- InCrAg2O4 in #12: PBEsol+SOC (remark: not the ground state) net spin moment 0.00 μ_B/atom
- CoFeNbSi in #216: vdW-DF-cx net spin moment 0.49 μ_B/atom
- Fr2MnI6 in Fm-3m: r²SCAN net spin moment 0.33 μ_B/atom
- MnTe in #36, (100) in-plane biaxial strain of -2.4%: DD-RSH-CAM net spin moment 0.00 μ_B/atom
- Pb4GaZnCo6 in #191: r²SCAN (remark: doubtful: the cell isn't fully relaxed) net spin moment 0.79 μ_B/atom
- VSc3O4Br4 in #42, 6 GPa: r2SCAN+D3(BJ) net spin moment 0.17 μ_B/atom
- Cu3Rh2 in #139, 16 GPa: HSE (remark: doubtful) net spin moment 0.39 μ_B/atom
- Ni6Rh3ScY2 in #12: r2SCAN+rVV10 net spin moment 0.28 μ_B/atom